Calculated properties

Formula  Symmetry  System  Theory  Result
Rb2AuI  Fm-3m, #225  fixed Cs2AuI cell  ωB97X  calculated Eg^dir 7.075 eV
Sn2S3Se  P-1, #2  +1.6% biaxial strain parallel to (100), zero out-of-plane strain  r²SCAN-L  calculated Eg^dir 1.090 eV
AlPO4  Cmmm, #65  -  r²SCAN0  calculated Eg^dir 6.558 eV
AlBN2  Pmc21  +0.5% biaxial strain in the (001) plane  r²SCANh  calculated Eg^dir 5.941 eV
Li2Mg2TlGaO6  C2, #5  +1.5% biaxial strain parallel to (001), zero out-of-plane strain  HSE06  calculated Eg^dir 3.373 eV
GaAl4BP6  Cm  -  r²SCAN+D3(BJ)  calculated Eg^dir 1.380 eV
BeCdO2  I-42d, #122  under an applied pressure of 12 GPa  HSE06  calculated Eg^dir 3.255 eV
pyrite-type MgSe2  -  -  DD-PBE0  calculated Eg^dir 2.676 eV
KRhSe2  R3m, #160  -1.5% (0001) biaxial strain  HSE12  calculated Eg^dir 2.405 eV; strain energy 4.738 meV/atom; average in-plane normal stress (+ tensile, − compressive) -2.251 GPa
NaIrS2  R-3m, #166  -  r2SCAN  calculated Eg^dir 0.816 eV
MgCd2WO6  R3, #146  under an applied pressure of 7.5 GPa  HSE06  calculated Eg^dir 4.210 eV
Cs2NaIrCl6  Fm-3m, #225  -  HSE06  calculated Eg^dir 3.075 eV